Computed values

low-density amorphous InGaZnO₄ (5.24 g/cm³), O atom (neighbours Zn at 1.90 Å (which has 4 O), Zn at 2.02 Å (4 O), In at 2.21 Å (5 O), In at 2.56 Å (6 O)), defect-free melt-quenched model 7, after rearrangement to a lower-energy configuration, 1 eV broadening, energies calibrated against the measured peak of ZnO by r2SCAN with half a core hole (remark: such values missed their lab check; a learned potential made the glass) => X-ray absorption onset E_onset at the O K edge (0.25 Mb criterion) 531.32 eV, O K-edge XAS intensity-weighted average energy (IWAE, 528–548 eV) 538.33 eV, O K-edge NEXAFS peak position (1st of 2) 533.6 eV, hν at the 2nd of 2 O K-edge absorption maxima 537.1 eV
amorphous 2:1:3 indium-gallium-zinc oxide, O atom (neighbours Ga at 1.84 Å (which has 4 O), Zn at 2.01 Å (3 O), Zn at 2.07 Å (4 O), In at 2.23 Å (6 O); 2.29 Å from the defect) at an O vacancy (charge +2; the missing O was bonded to 1 Ga and 2 Zn; nearest metals Zn at 2.0 Å, Ga at 2.4 Å, Zn at 2.7 Å, Zn at 2.8 Å and Ga at 3.3 Å), 1 eV line broadening, absolute energy scale set by the measured peak of ZnO by r2SCAN with a full core hole (remark: such values missed their lab check; a learned potential made the glass; includes a lasting rearrangement of the glass) => X-ray absorption onset E_onset at the O K edge (0.25 Mb criterion) 532.26 eV, O K-edge XAS intensity-weighted average energy (IWAE, 528–548 eV) 538.60 eV, O K-edge NEXAFS peak position (1st of 2) 533.6 eV, hν at the 2nd of 2 O K-edge absorption maxima 537.6 eV
amorphous Ga-Zn oxide (Ga:Zn = 1:2), O atom (neighbours Zn at 1.88 Å (which has 4 O), Zn at 1.89 Å (3 O), Zn at 1.91 Å (4 O); 3.21 Å from the defect) at an O vacancy (charge 0; the missing O was bonded to 1 Ga and 3 Zn; nearest metals Zn at 1.6 Å, Zn at 1.7 Å, Ga at 1.8 Å, Zn at 2.3 Å and Zn at 3.5 Å), 1 eV broadening, energy scale calibrated to ZnO's measured peak by r2SCAN with half a core hole (remark: such values missed their lab check; a learned potential made the glass) => X-ray absorption onset E_onset at the O K edge (0.25 Mb criterion) 531.60 eV, O K-edge XAS intensity-weighted average energy (IWAE, 528–548 eV) 538.95 eV, O K-edge NEXAFS peak position (1st of 4) 533.4 eV, hν at the 2nd of 4 O K-edge absorption maxima 534.9 eV, position of the 3rd of 4 oxygen K-edge X-ray absorption peaks 536.2 eV, energy position of peak 4 of 4 in the O K-edge X-ray absorption near-edge structure 542.3 eV